First-principles data

| Formula | Symmetry | Theory | Result |
|---|---|---|---|
| Ba2Zr2Ti3O12 | R-3 | PBEsol | average volume per atom 13 Å^3/atom |
| SbB₃N₄ | P-6m2, no. 187 | r²SCAN+rVV10 | DOS within ~0.2 eV of EF 0.282 states/eV per atom |
| ZnPbPAs | P3m1, no. 156 | HSEsol | computed VBM–CBM gap 0.0 eV |
| TaSbO₅ | Pm, no. 6 | LDA | conduction-band effective mass 0.49 m_0 |